Simulation summary

DFT-r2SCAN predicts that Sr on Zr's site next to interstitial H in monoclinic ZrO2 (P21/c) (remark: the host may rearrange around Sr_Zr–H_i(+2); a lower state of Sr_Zr–H_i(+2) may be missing; the host may rearrange around Sr_Zr–H_i(+1)) has a (2+/+) CTL above the VBM of -0.29 eV.
r2SCAN with HSE06 band edges gives antisite Sc on the Sr sublattice (ScSr) in SrSc2S4 (Pnma, #62) (remark: further charges may be stable) a (+/0) CTL above the VBM of 1.89 eV and a (+/0) CTL below the CBM of 0.45 eV.
DFT-r2SCAN gives the (001) CaGe4O9 surface (C2, #5) (terminated by O over GeO2 and Ge and, on the other side, terminated by O over Ge) an avg. surface energy γs of 1.36 J/m², an offset of occupied surface levels above the VB edge of 1.03 eV, an unoccupied surface-state position below the conduction band edge of 0.81 eV and an azimuthally averaged mean surface stress (tensile > 0) of 1.8 N/m.
r2SCAN+rVV10 with HSE06 band edges gives a Zr vacancy defect (VZr) in Sc3In3ZrSe8 (R-3m, #166) (Δμ at the growth limit of lowest defect ΔHf) (remark: further charges may be stable) a formation energy at the VBM for charge state 0 of 2.10 eV, a formation energy at the VBM for charge state -1 of 2.10 eV, a formation energy at the VBM for charge state -2 of 2.12 eV, a formation energy at the VBM for charge state -3 of 2.15 eV and a formation energy at the VBM for charge state -4 of 2.21 eV.
r2SCAN+rVV10 gives BaSb2O4 (C2/m, #12) an E_exf of 15.0 meV Å⁻², an E_exfoliation of 32 meV atom⁻¹ and a monolayer E_vac − E_VBM of 5.64 eV.
r2SCAN+rVV10 with HSE06 band edges gives a N substitutional on Se (NSe) in 3R-MoSe2 (R3m, #160) (position 3a, x/a = 0, y/b = 0, z/c = 0.25) a (0/-) CTL above the VBM of 0.14 eV and a (0/-) CTL below the CBM of 1.27 eV.
r2SCAN+rVV10 predicts that a statistically disordered mixed crystal of Cu2Cd0.5Zn0.5GeTe4 (I-42m, #121) has a heat of formation of -0.20 eV atom⁻¹.
r2SCAN with HSE06 band edges gives F on O's site in Ag3BO3 (R-3c) (in equilibrium with the phases into which the crystal would decompose) a formation energy at the VBM for charge state +1 of 0.27 eV and a formation energy at the VBM for charge state -1 of 4.14 eV.